DFT results

r2SCAN on r2SCAN+rVV10 geometries gives a surface N atom (bonded to 2 H and Si, and to B of the adsorbate; donating an H bond to N; level with the adsorbate-free surface's top heavy atom) beside intact adsorbed BMe3 on β-Si$_3$N$_4$(0001) (6.0 NH$_2$/nm², 6.0 NH/nm²) (θ = 0.67 nm⁻²) an initial-state Bader charge of N (no core hole) of -1.66 e and an atoms-in-molecules (AIM) charge on N with the core vacancy present and its charge counted of -1.48 e.